CF2Y2, (11-20) surface slab, thickness ≈ 7 Å, indices referred to the ordered cell, Sc substituted for the outermost Y | HSEsol | calculated minimum vertical band gap 2.569 eV
tetragonal LiLuS2 (space group I41/amd) | HISS+SOC | calculated minimum vertical band gap 3.372 eV | hole conductivity effective mass (directional harmonic mean) 0.510 m₀
monoclinic C3N2H4I (space group C2/m), nanosheet, 1 monolayer | HSE06+D3 | calculated minimum vertical band gap 3.742 eV
RbInPo (space group Cmcm), (110) surface, 8.9 Å film | MS0 | calculated minimum vertical band gap 0.435 eV
3R-CCl2Lu2, nanosheet, 2 monolayers | r2SCAN+D3(BJ) | calculated minimum vertical band gap 1.355 eV
monoclinic Hf2S10Sn2Zr (space group Cm), nanosheet, 2 monolayers | HSE06+D3(BJ) | calculated minimum vertical band gap 2.010 eV | hole conductivity effective mass (directional harmonic mean) 0.423 m₀
orthorhombic O4PtSn (010) (space group Cmmm), d_slab = 9.9 Å | HISS+SOC | calculated minimum vertical band gap 1.398 eV
In3Al2As4Sb (space group Imm2), (010) surface, 8.5 Å film | HISS | calculated minimum vertical band gap 1.626 eV
Hf2S3Te (space group C2/m), sheet, 3 layers | r2SCAN+D3(BJ) | calculated minimum vertical band gap 0.343 eV
HgZn4S3Se2 (space group Imm2), (100) surface, 7.9 Å film | HSE06 | calculated minimum vertical band gap 2.473 eV
rhombohedral ordered Sc0.4In0.6N (11-20) (space group R3m), d_slab = 5.2 Å | HISS | calculated minimum vertical band gap 2.072 eV
trigonal Cl6NaRb2Rh (10-10) (space group P-3m1), d_slab = 12.0 Å | LDA | calculated minimum vertical band gap 1.755 eV
rhombohedral AlAs5B2Ga2 (11-20) (space group R3m), d_slab = 3.7 Å | HSE06 | calculated minimum vertical band gap 2.202 eV
NaO (space group Cmce), (110) surface, 4.3 Å film | N12-SX | calculated minimum vertical band gap 2.943 eV
orthorhombic CaO3Pb (001) (space group Pnma), d_slab = 11.3 Å | HSE06 | calculated minimum vertical band gap 1.685 eV
trigonal F2HfO6P2 (space group P-3m1), nanosheet, 1 monolayer | r2SCAN+D3(BJ) | calculated minimum vertical band gap 5.586 eV